DFT results

compound  space group  case  method  remark  surface energy σ [J m⁻²]
Ba<sub>4</sub>Zn<sub>2</sub>In (10-11)  R-3m  4.9 Å film  r2SCAN  -  0.40
LaRhAsO (100)  P4/nmm  4.1 Å film  LDA  doubtful: it includes the strain energy of another functional's geometry  1.20
FeAsO<sub>4</sub> (100)  Pmn2<sub>1</sub>  8.7 Å film  r2SCAN  not the ground state  0.69
Pb<sub>2</sub>CdSn<sub>2</sub>S<sub>5</sub> (11-20)  R-3m  8.1 Å film  r2SCAN  -  0.17
Sc<sub>2</sub>AsTe (11-20)  P6<sub>3</sub>/mmc  9.8 Å film  HSE12  doubtful: it includes the strain energy of another functional's geometry  1.07
CaRhBi<sub>2</sub> (100)  P4/nmm  9.0 Å film  OFR2  doubtful: it includes the strain energy of another functional's geometry  0.58
CaRuP (100)  P4/nmm  12.1 Å film  MS-PBEl  doubtful: it includes the strain energy of another functional's geometry  1.18
ZrGa<sub>2</sub> (010)  Cmmm  6.4 Å film  PET-OMat-S (machine-learned potential)  -  1.18
BaSnS<sub>3</sub> (001)  Pnma  21.8 Å film  LDA  doubtful: it includes the strain energy of another functional's geometry  0.74
In<sub>3</sub>Al<sub>2</sub>P<sub>3</sub>Sb<sub>2</sub> (010)  Cm  8.4 Å film  PBEsol+D3(BJ)  doubtful: it includes the strain energy of another functional's geometry  0.83
Cs2TlMnCl6  Fm-3m  (110) surface, 11.2 Å film  LDA  doubtful: it includes the strain energy of another functional's geometry  0.25
Pt2NiZn  I4/mmm  (100) surface, 9.7 Å film  PBEsol  -  2.08